NH3/Rh(111) precovered with hfac at a density of 1.3 nm⁻², 1.57 nm² cell, hfac: hexafluoroacetylacetonate by optB88-vdW//rev-vdW-DF2 (remark: the same calculation in rev-vdW-DF2 missed its lab check on clean surfaces; the clean surface's cell may differ in width) → change in adsorption energy from the clean surface (positive if weaker) -0.55 eV
amorphous oxide with a metal composition of In:Ga:Zn = 2:1:2, O atom (of a hydroxyl; neighbours Zn at 2.07 Å (which has 4 O), In at 2.27 Å (6 O), In at 2.37 Å (6 O); H at 0.970 Å; 0.97 Å from the defect) at interstitial H (charge +1; as a hydroxyl; nearest metals Zn at 2.4 Å, In at 2.7 Å, In at 2.7 Å, In at 2.8 Å and Zn at 2.9 Å) by DFT-r2SCAN (remark: such values missed their lab check; a learned potential made the glass) → quadrupole coupling C_Q of ¹⁷O -5.93 MHz, field-gradient asymmetry η 0.40
Sb2Te3, Te knock-on, tetradymite structure, PKA bonded to 3 Sb, 140-atom supercell at 0 K, r2SCAN+rVV10 lattice, recoil about 3° off a bond axis, pointing away from that neighbour, 86° from the nearest bond direction, 122° from the c axis, impact parameter 1.2 Å with the Te atom 3.7 Å ahead by r2SCAN molecular dynamics (remark: not checked against measurements; from the kinematics of one head-on collision with a free atom) → minimum Xe ion energy to give the threshold recoil (for any lasting damage) 11.4 eV, minimum electron energy to give the threshold recoil (for any lasting damage) 458 keV
H-covered InN(000-1), reaction GaCH3(g) + H* → GaH(CH3)* (insertion in a surface bond) at a surface N atom, H on three top atoms in four, 1.30 nm² cell by HSE06-D3(BJ)//r2SCAN+rVV10 (remark: not checked against measurements) → activation barrier (from the adsorbed state) 1.35 eV, transition-state energy (relative to the separated reactants) -0.28 eV, reverse barrier 1.10 eV
monoclinic ZrO2, Ba on the Zr site (Ba_Zr), overall spin moment 0 μB when the defect charge is 0, 1 μB when it is -1 by DD-r2SCAN (remark: one charge is never the lowest (negative U); from an extrapolated curve; such values missed their lab check) → relaxation energy (charge 0, from the geometry of charge -1) 2.67 eV, Huang Rhys factor (charge 0, from the geometry of charge -1) 46
bare GaN(10-10), ordered monolayer of the carboxylic acid C12H25NO2 (R-COOH → RCOO* + H*, R = 11-aminoundecyl, H* on a surface anion), 3.04 molecules per nm², 1 per cell by rev-vdW-DF2 (remark: this kind of calculation missed its lab check; such tilts were far too large) → tilt of the tails from the surface normal 57 degrees
gas-phase oxidative-addition pathway from Ir(CH2CHCH2)(CO)3 + N2H4 to Ir(CH2CHCH2)(NH2)2(CO)3 by PW6B95-D3(BJ)//ωB97X-D3(BJ) (remark: the same calculation in ωB97M-V missed its lab check on transition metals' reaction enthalpies) → reaction enthalpy at 298 K -15.6 kJ/mol
amorphous oxide with a metal composition of In:Ga:Zn = 3:1:1, Zn atom (bonded to 4 O; to 5 O without the defect; 3.49 Å from the defect) at interstitial H (charge +1; as a hydroxyl; nearest metals In at 2.4 Å, Zn at 2.5 Å, Zn at 2.6 Å, In at 2.6 Å and In at 2.6 Å) by DFT-r2SCAN (remark: not checked against measurements; a learned potential made the glass; without the cell's charged background, about 0.2 eV higher per unit of positive charge; with the core hole its sign may differ) → initial-state Zn 1s binding-energy shift (relative to its element's mean in the defect-free film) -0.11 eV, initial-state Zn 1s binding-energy shift (relative to the same atom without the defect) 0.38 eV
wurtzite AlN [P63mc], Ge on Al's site next to Ge on Al's site, charge +1, spin 1/2, about Cs symmetry, nucleus: N with 3 Al at 1.87 to 1.91 Å and 1 Ge at 1.96 Å, 1.96 Å from the atom with the most spin by r2SCAN on HSE06 geometries (remark: this charge is never the stable one; in a test radical the isotropic part was over 25% off the all-electron value) → isotropic ¹⁴N hyperfine coupling a 66.2 MHz, axial ¹⁴N hyperfine coupling b (A∥ = a + 2b) 6.08 MHz
bare CoO(100) surface, top Co atom (originally bonded to 5 O) carrying 1 Me2amd (the surface has 1 H on its O atoms; Me2amd = N,N'-dimethylacetamidinate), 1.42 nm² slab cell by r2SCAN+rVV10 (remark: a state may be metastable) → Bader charge of the Co atom 1.29 e, total Bader charge of the ligands -0.59 e, outward displacement of the Co atom 0.14 Å, length of the Co atom's shortest bond to the surface 2.11 Å, number of the Co atom's remaining bonds to the surface 3
cleavage of the Al–O bond by HF in water for the AlCl2(H2O)-OAl(OH)2(H2O) cluster model of Al2O3, explicit solvation by 3 further H2O, 1 mol dm⁻³ etchant, mechanism in which the metal first coordinates the new ligand by PBE0-D3(BJ)/SMD//B3LYP-D4 (remark: this method missed its lab check; the change with temperature is unreliable; the metal has fewer neighbors than in many solids, so may react far more easily than its film; the metal may hold too few waters; ωB97M-V's barriers on metals are below measured ones; forms with a further bridge, which can be much lower, were left out) → log10 of the Eyring rate per bond in s⁻¹ (80 °C, 1 mol/L of etchant) 5.6
H2O* → OH* + H* on Mo(321) precovered with 9.0 CO/nm², slab cell with a surface area of 1.11 nm² by r2SCAN+rVV10//rev-vdW-DF2 (remark: the same calculation in rev-vdW-DF2 missed its lab check on clean surfaces' barriers; the layer has a lower arrangement that the search missed; the layer rearranges into a higher form than its reference, and a lower one may exist; the search may have missed a lower arrangement of the layer) → energy of the transition state less that on the clean surface, both relative to the gas 0.49 eV
a-GaZnO (Ga:Zn = 5:1), Ga atom (with a share of the trapped electrons; neighbours O at 1.86, 1.90 and 1.95 Å; nearest metal Ga at 2.46 Å; 1.48 Å from the defect) at an O vacancy with one H 2.1 Å away (charge -1; as H on metal; the missing O was bonded to 3 Ga; the metals nearest to the vacant site are Ga at 1.5 Å, Ga at 1.7 Å, Ga at 2.5 Å, Ga at 3.5 Å and Zn at 3.5 Å) by LAK on r2SCAN geometries (remark: such values missed their lab check; a learned potential made the glass; metals trap two of the electrons; the sign means little, as η is near 1) → quadrupole coupling C_Q of ⁷¹Ga 19.5 MHz, field-gradient asymmetry η 0.96
transition state of the gas-phase protolysis Al(CH3CH(CH3)O)(CH3)2 + PH3 → Al(CH3)2(PH2) + CH3CH(CH3)OH, reaction path with 2S+1 = 1 by ωB97X-D3(BJ) → Al-O distance (breaking bond) 1.84 Å, Al-O Mayer bond order (breaking bond) 0.71, H-P distance (breaking bond) 1.72 Å, H-P Mayer bond order (breaking bond) 0.50, Al-P distance (forming bond) 2.65 Å, Al-P Mayer bond order (forming bond) 0.50
atomic I adsorbed on Si-terminated NiSi2(111) precovered with 6.9 I per nm², slab cell with a surface area of 1.15 nm² by optB88-vdW//rev-vdW-DF2 (remark: the same calculation in rev-vdW-DF2 missed its lab check on clean surfaces) → adsorption energy (negative if bound) -2.05 eV, change in adsorption energy from the clean surface (positive if weaker) 0.48 eV
hydroxylated monoclinic HfO2(-111), with 2.3 terminal OH and 2.3 bridging OH per nm², band of the Hf-O stretch of OH bonded to two Hf (mixed with the bend of OH bonded to two Hf; one mode per cell) at the reacting site after the step O-H* + O-Hf(OH)3* → (O)2Hf(OH)2* + H2O (earlier: HfCl4 binds at O-H and loses Cl as HCl, then H2O replaces the grafted group's Cl with OH, releasing HCl (three times)), 1.3 nm² cell by rev-vdW-DF2 (remark: such values missed their lab check in r2SCAN+rVV10; the product may have lower forms) → harmonic wavenumber 532 cm-1